{"formula": "hydroxylated β-Ga2O3(010) (5.8 terminal OH/nm², 5.8 bridging OH/nm²)", "case": "C atom (in C2H3O2; bonded to 2 O and C) of the adsorbed product of the step OH* + AcOH → OAc* + H2O, at a coverage of 0.73/nm²", "xc": "r²SCAN ΔSCF on r²SCAN+rVV10 geometries", "remark": "not checked against measurements; the product may have lower forms", "C 1s chemical shift in the initial-state approximation, referenced to carbon bonded to 2 O and one C in the free AcOH molecule [eV]": 0.23}
{"formula": "monoclinic zirconia", "case": "Sc_Zr–Ti_Zr center, charge 0, spin 1/2, about C1 symmetry, nucleus: O with 2 Zr at 2.05 to 2.07 Å and 1 Sc at 2.12 Å, 2.69 Å from the atom with the most spin", "xc": "DD-PBE0 on HSE06 geometries", "remark": "a lower, rearranged state exists", "a_iso(¹⁷O) [MHz]": -8.22, "axial component of the ¹⁷O hyperfine tensor, (A∥ − A_iso)/2 [MHz]": -10.2, "¹⁷O quadrupolar coupling constant CQ [MHz]": 1.08, "atomic spin population (Voronoi partitioning) [electrons]": 0.059}
{"formula": "the aqueous oxidation of the Si-B bond of SiH2(OH)-BH3⁻ (a cluster model of boron-doped silicon) by ClO⁻", "case": "3 further explicit waters, etchant at 1 mol/L, one-step oxidation", "xc": "ωB97M-V/SMD//B3LYP-D4", "remark": "this method missed its lab check; the change with temperature is unreliable; continuum solvation is poor at so high a charge; only the oxidant's O transfer was searched, and its Cl transfer may be much faster", "Gibbs free energy barrier at 80 °C (largest rise from the reactants or any preceding minimum) [kJ/mol]": 91.8, "base-10 logarithm of the per-bond Eyring rate in s⁻¹ at 80 °C and an etchant concentration of 1 mol L⁻¹": -0.7}
{"formula": "S solute atom at the [1-10]-axis Σ3 symmetric tilt CSL boundary on the (112) plane of bcc W", "case": "W substitutional site, 1.4 Å off the boundary plane, 1 solute/0.74 nm²", "xc": "r²SCAN", "remark": "this method missed its lab check", "impurity segregation energy with respect to the substitutional position in bulk W (negative = attractive) [eV]": -0.74}
{"formula": "(0001) face of AlN with three quarters of its outermost aluminum atoms bound to OH and the remainder to H2O", "case": "C atom (in C2H8N, which has no bond to the surface; bonded to 3 H and N; one of 2 alike) of reacted HNMe2 (turned into C2H8N (with H from the slab, with no bond to the surface)), at a coverage of 1.00/nm²", "xc": "r²SCAN ΔSCF on r²SCAN+rVV10 geometries", "remark": "not checked against measurements; the slab has an unscreened polarization field; the surface is metastable, as it has a lower form; other products may be lower", "C 1s CLS referenced to C bonded to 3 H and N in free HNMe2 molecule [eV]": 0.32, "initial-state part of the C 1s shift (relative to C bonded to 3 H and N in gaseous HNMe2) [eV]": 1.37, "final-state (screening) part of the C 1s shift (relative to C bonded to 3 H and N in gaseous HNMe2) [eV]": -1.05}
{"formula": "reaction Hf(N(CH3)2)2CpN* + H* → Hf(N(CH3)2)CpN* + HN(CH3)2* on Hf/N-terminated HfN(100)", "xc": "rev-vdW-DF2", "remark": "this method missed its lab check; a much lower path may exist", "activation energy relative to the separately adsorbed reactants [eV]": 1.95}
{"formula": "hydroxylated α-Al2O3(1-102) with 4.1 μ1-OH and 4.1 μ-OH per nm²", "case": "etch step *Al + *OH + HF(g) + NH3(g) → *Al-F + H2O(g) + NH3(g) (HF turning OH into H2O, with NH3 as the proton's relay), 1.22 nm² surface cell", "xc": "r²SCAN+rVV10", "remark": "the saddle covers only a later part of the step; charges from the smooth valence density", "atoms-in-molecules charge on the reacting oxygen atom in the transition structure [e]": -1.38, "atoms-in-molecules charge on the reacting fluorine atom in the transition structure [e]": -0.86, "atoms-in-molecules charge on the reacting nitrogen atom in the transition structure [e]": -1.29}
{"formula": "clean (-111) face of HfO2 in the monoclinic phase", "case": "surface O atom (bonded to 2 Hf, and to Al of the adsorbate; level with the adsorbate-free surface's top heavy atom) beside intact adsorbed AlMe2(OiPr), at a coverage of 0.76/nm²", "xc": "r²SCAN on r²SCAN+rVV10 geometries", "Bader charge on O in the ground state [e]": -1.44, "O Bader charge (core-hole state, incl. hole charge) [e]": -0.85}
{"formula": "amorphous MgSiO3", "case": "reaction Si-O + HBr → Si-Br + H-O of one molecule with one Si-O bond, at one 1.62 Å bond picked as typical, with the attacked Si bonded to 4 O, and the leaving O to 1 Si and 2 Mg at angles of 100° and 141° to the bond", "xc": "r²SCAN on r²SCAN+rVV10 geometries", "remark": "the same calculation in r2SCAN+rVV10 missed its lab check on reaction energies; a learned potential made the glass; other bonds change too; the search is unsure in glasses with a metal; the molecule falls apart with no barrier; the attacked bond doesn't fully break; includes a lasting rearrangement of the glass", "reaction energy relative to the gas-phase molecule and the pristine glass (negative = exothermic) [eV]": 1.86}
{"formula": "bare h-La2O3(0001)", "case": "band of the symmetric C-H stretch of CH3 bonded to Si (3 modes per cell) at the reacting site after the step SiMe3(NMe2) → SiMe3* + NMe2*, cell area 1.2 nm²", "xc": "GGA-PBEsol", "remark": "not checked against measurements; the product may have lower forms", "infrared intensity per cell for polarization perpendicular to the surface [km/mol]": 6.8}
{"formula": "MoSi2", "sg": "I4/mmm", "case": "0.2 at.% excess Si", "xc": "r²SCAN + dilute-defect thermodynamics", "remark": "this method missed its lab check on diffusion in compounds; uses lower magnetic states in which it wasn't relaxed; may not be converged with the cell's size", "total effective activation energy Q for diffusion perpendicular to the c axis by the Mo antisite/vacancy defect pair at 300 °C, sum of formation and migration terms [eV]": 11.76}
{"formula": "Mo(110), with half a layer of O in threefold hollows (2×1), then modified (added F: 3.6 per nm²)", "case": "recoil ejection of F from the surface, kick along the outward normal to the F atom, which has 3 F-Mo bonds to the surface and is outermost, 1.12 nm² cell at 0 K", "xc": "r²SCAN molecular dynamics", "remark": "not checked against measurements", "estimated residual outward kinetic energy of F after escape, for a recoil energy of 5.296 eV [eV]": 0.19, "estimated residual outward kinetic energy of F after escape, for a recoil energy of 7.229 eV [eV]": 2.16}
{"formula": "silicon", "case": "B_Si–Ga_Si center, charge state 0", "xc": "r²SCAN", "remark": "such values missed their lab check; the ground state's spin is unsure; HSE06 may give another structure; one k-point can split like atoms by about 0.3 eV; the frozen core may make Si's shifts 10 to 20% too large", "initial-state Si 2p BE shift vs. pristine bulk (one atom at 2.6 Å from the defect center, lower-valued of 2 distinct environments there) [eV]": -0.13, "mean Si 2p BE shift vs. defect-free bulk in the initial-state approximation (2 atoms 2.6 Å from the defect centre, higher-valued of 2 groups at this distance) [eV]": -0.07, "average change in silicon 2p binding energy from its perfect-crystal value for 3 atoms 3.1 Å from the defect center (initial-state approximation) [eV]": -0.44, "average change in silicon 2p binding energy from its perfect-crystal value for 5 atoms 3.9 Å from the defect center (initial-state approximation) [eV]": -0.11, "average change in silicon 2p binding energy from its perfect-crystal value for 5 atoms 4.1 Å from the defect center (initial-state approximation) [eV]": -0.19, "average change in silicon 2p binding energy from its perfect-crystal value for 3 atoms 4.6 Å from the defect center (initial-state approximation) [eV]": -0.01}
{"formula": "non-crystalline Ga-Zn oxide of metal composition Ga:Zn = 5:1", "case": "O atom (of a hydroxyl; neighbours Ga at 1.84 Å (which has 4 O), Ga at 1.89 Å (5 O); H at 1.044 Å; 1.04 Å from the defect) at interstitial H (charge +1; as a hydroxyl; nearest metals Ga at 2.3 Å, Ga at 2.4 Å, Zn at 2.4 Å, Ga at 2.7 Å and Ga at 2.8 Å), 1 eV broadening applied, energy calibrant: measured ZnO peak", "xc": "LAK with a full core hole on r²SCAN geometries", "remark": "not checked against measurements; a learned potential made the glass", "cross section at the 1st of 2 maxima in the O K-edge NEXAFS spectrum [Mb]": 1.37, "σ_abs at O K-edge peak 2 of 2 [Mb]": 1.22}
{"formula": "the reaction HCOOH* → HCO* + OH* on Ru(0001) precovered with 1.3 dmpd per nm²", "case": "1.59 nm² cell, dmpd: 2,4-dimethylpentadienyl", "xc": "harmonic transition-state theory on r²SCAN+rVV10//rev-vdW-DF2", "remark": "the same calculation in rev-vdW-DF2 missed its lab check on clean surfaces' barriers; any barrier to entering the layer is left out", "log₁₀ of the reaction probability per gas-surface collision at 300 °C, without blocking by the layer": 0.0}
{"formula": "InGaZnO4", "sg": "P2/m", "case": "Al on Ga's site next to a vacancy of Ga, with its cations ordered, net spin 1 μB at charge 0 and 0 μB at charge -1", "xc": "DD-r²SCAN", "remark": "one charge is never the lowest (negative U); such values missed their lab check", "optical ionization energy (vertical) for electron detrapping from charge -1 [eV]": 3.16, "vertical emission energy for radiative hole capture at charge state -1 [eV]": 0.92}
{"formula": "formation of Ta(NH)I2* and HI* from Ta(NH)I3* and H* on the nitrogen-terminated (10-11) facet of ε-TaN", "xc": "rev-vdW-DF2", "remark": "this method missed its lab check; a pose with a barely broken bond is lower; the barrier may be far too high, as the path may not begin at the reactant's lowest pose", "activation energy relative to the separately adsorbed reactants [eV]": 2.50}
{"formula": "Cl-covered Ge(110)", "case": "reaction Ge2H6(g) + Cl* → GeH3* + GeH3Cl(g) (exchange with a surface group; the two bonds swap partners) at a surface Ge atom, 1.36 nm² cell", "xc": "r²SCAN+rVV10", "remark": "not checked against measurements; a higher saddle may lie on the way; includes the strain of a crowded layer; other bonds change too; the products lie above the transition state; the saddle covers only a later part of the step", "forward reaction barrier from the adsorbed state [eV]": 0.60, "ΔETS with reactants at infinite separation as reference [eV]": 0.30, "max(Ej − Ei) over all states i and later states j of the reaction path, including the desorbed state [eV]": 0.60}
{"formula": "V_O in a-In-Ga-Mg-O (In:Ga:Mg = 1:1:1)", "case": "averaged across sites, EF at the CBM, relative to half the O2 energy", "xc": "DD-PBE0", "remark": "a learned potential made the glass; not checked against measurements", "formation energy in charge state +2 [eV]": 5.38}
{"formula": "decomposition of surface-bound SiH2Cl2 to surface-bound SiHCl2 and H on Si-terminated PtSi(011) (b < a < c) bearing an F precoverage of 5.1 per nm²", "case": "surface cell area 1.58 nm²", "xc": "r²SCAN+rVV10//rev-vdW-DF2", "remark": "the same calculation in rev-vdW-DF2 missed its lab check on clean surfaces' barriers; any barrier to entering the layer is left out", "TS energy vs. gas-phase reactant [eV]": 0.04}
{"formula": "non-crystalline Ga-Zn oxide of metal composition Ga:Zn = 2:1", "case": "O atom (bonded to 2 Ga and 1 Zn; 2.40 Å from the defect) at an O vacancy (charge +2; the missing O was bonded to 2 Ga and 1 Zn; nearest metals Ga at 2.3 Å, Ga at 2.5 Å, Ga at 2.6 Å, Zn at 3.1 Å and Ga at 3.4 Å)", "xc": "LAK on r²SCAN geometries", "remark": "such values missed their lab check; a learned potential made the glass", "NQCC C_Q for ¹⁷O [MHz]": 4.94}
{"formula": "α-cristobalite SiO2(101) with 4.9 single silanols per nm²", "case": "band of the Si-O stretch of OH bonded to Si (one mode per cell) at the reacting site after the step O-SiMe3* + MgCp2 → O-Mg(C5H5)* + Si(C5H5)Me3 (earlier: SiMe3(NMe2) binds at O-H and loses NMe2 as HNMe2), 1.6 nm² cell", "xc": "GGA-PBEsol", "remark": "not checked against measurements; the product may have lower forms; rough, from few k-points", "per-cell infrared absorption intensity summed over x and y in the surface plane [km/mol]": 210}
{"formula": "gaseous Fe(PF3)2", "case": "name: bis(trifluorophosphine)iron", "xc": "binary-encounter-Bethe (BEB) theory on G0W0 levels//ωB97X-D3(BJ)", "remark": "not checked against measurements", "total electron ionization (EI) cross-section maximum [Å²]": 17.2, "electron kinetic energy at the ionisation cross-section peak (E_peak) [eV]": 108}
{"formula": "gaseous WO(OtBu)2", "case": "name: bis(tert-butoxo)oxotungsten", "xc": "ωB97M-V//ωB97X-D3(BJ)", "remark": "not checked against measurements", "adiabatic ionization energy [eV]": 6.92}
{"formula": "B on Si's site near the interface of SiO2 on Si(001) (model 3)", "case": "in the silicon, 7.7 Å away from interface 1", "xc": "r²SCAN", "remark": "one site in one model; shallow levels aren't counted", "most stable charge state over the full Si bandgap [e]": -1}
{"formula": "non-crystalline In2O3", "case": "O atom (bonded to 3 In; 3.45 Å from the defect) at an O vacancy holding two H (charge +2; as one H on metal and a hydroxyl; the missing O was bonded to 3 In; nearest metals In at 2.2 Å, In at 2.3 Å, In at 2.4 Å, In at 3.2 Å and In at 3.2 Å)", "xc": "LAK on r²SCAN geometries", "remark": "such values missed their lab check; a learned potential made the glass", "NQCC C_Q for ¹⁷O [MHz]": 5.64}
{"formula": "RuCp2 adsorbed on Al-terminated RuAl(100) precovered with 3.1 CH3CH(CH2)CH3 per nm²", "case": "surface cell area 1.61 nm²", "xc": "rev-vdW-DF2", "maximum Ru-C bond length within the adsorbate [Å]": 2.19, "d_max(C-C) within the adsorbate [Å]": 1.44}
{"formula": "non-crystalline In-Zn oxide of metal composition In:Zn = 1:1", "case": "In atom (with a share of the trapped electrons; neighbours O at 2.12, 2.13, 2.14 and 2.24 Å; nearest metal Zn at 2.66 Å; 3.12 Å from the defect) at interstitial H (charge -1; as a hydroxyl; nearest metals In at 2.5 Å, In at 2.7 Å, In at 2.8 Å, In at 2.8 Å and In at 3.1 Å)", "xc": "r²SCAN", "remark": "such values missed their lab check, which had only other elements; a learned potential made the glass; it may ionize in a larger cell; metals trap two of the electrons, and in HSE06 such forms are almost never as stable as charge +1", "¹¹⁵In C_Q [MHz]": -148, "asymmetry ηQ of the quadrupole coupling tensor": 0.89}
{"formula": "the reaction NiCl2* → NiCl* + Cl* on Ni-terminated δ-Ni2Si(100) (axes b < a < c) precovered with 3.8 N(CH3)2 per nm²", "case": "1.05 nm² cell", "xc": "harmonic transition-state theory on RPBE//rev-vdW-DF2", "remark": "the surface itself rearranges; the layer rearranges into a higher form than its reference, and a lower one may exist", "log10 of the forward rate coefficient in s⁻¹ at 200 °C": 12.6, "log10 of the forward rate coefficient in s⁻¹ at 300 °C": 12.7, "log10 of the forward rate coefficient in s⁻¹ at 400 °C": 12.7, "log₁₀ of the reaction probability per gas-surface collision at 300 °C, without blocking by the layer": 0.0}
{"formula": "rutile germanium dioxide", "case": "point defect Co_Ge, charge -2, spin 3/2, about D2h symmetry, nucleus: Ge with 6 O at 1.81 to 1.93 Å, 3.43 Å from the atom with the most spin, mean of 4 alike", "xc": "DD-PBE0 on HSE06 geometries", "remark": "the isotropic part lacks core polarization", "a_iso(⁷³Ge) [MHz]": -1.01, "⁷³Ge axial hyperfine parameter b (defined by A∥ = a + 2b) [MHz]": -0.07}
{"formula": "aqueous conversion of [WO2(C2HO4)(C2O4)(H2O)]⁻ (distorted octahedral, singlet, ligand bound by 3 carboxyl O, protonated at carboxyl O) to [WO(C2O4)2(OH)]⁻ (octahedral, singlet, ligand bound by 4 carboxyl O)", "case": "balanced by liquid water; ligand, in any protonation state: oxalate", "xc": "r²SCAN-D4/SMD//B3LYP-D4 with no outer waters", "remark": "not checked against measurements", "standard-state Gibbs free energy change (25 °C) [kJ/mol]": -7.7}
{"formula": "reaction ZrBr4* + AlCl3* → AlBrCl3* + ZrBr3* on Al-terminated D023-ZrAl3(110)", "xc": "harmonic transition-state theory on rev-vdW-DF2", "remark": "this method missed its lab check on barriers; a lower path, on which other bonds change too, may exist; a reactant or product has no intact minimum", "log10 of the forward rate coefficient in s⁻¹ per surface site at 200 °C, for unit coverages of the reactants": -11.1, "log10 of the forward rate coefficient in s⁻¹ per surface site at 300 °C, for unit coverages of the reactants": -6.9, "log10 of the forward rate coefficient in s⁻¹ per surface site at 400 °C, for unit coverages of the reactants": -4.0}